Within PBEsol ΔSCF on r2SCAN+rVV10 geometries, a surface Si atom (bonded to 4 Si; level with the surface's top heavy atom; one of 3 alike) of bare Si(111), with adatoms and rest atoms (2×2) (remark: the real surface's full reconstruction is left out) is found to have a Si 2p3/2 CEBE (vs. vacuum, calibrated to one measured line) of 104.69 eV and a Si 2p3/2 CLS relative to the substrate component of 0.46 eV.